{"compound": "a-InGaZnO₄ at a low density of 4.75 g/cm³", "system": "Ga atom (with a share of the trapped electrons; neighbours O at 1.86, 1.87 and 2.00 Å; nearest metal In at 2.77 Å; 1.63 Å from the defect) at an O vacancy (charge 0; the missing O was bonded to 1 In and 1 Ga; nearest metals In at 1.6 Å, Ga at 1.6 Å, In at 3.2 Å, Zn at 3.6 Å and Ga at 3.8 Å)", "method": "LAK ΔSCF on r²SCAN geometries", "remark": "not checked against measurements; a learned potential made the glass", "core-level Ga 2p binding-energy shift (relative to its element's mean in the defect-free film) [eV]": -0.09}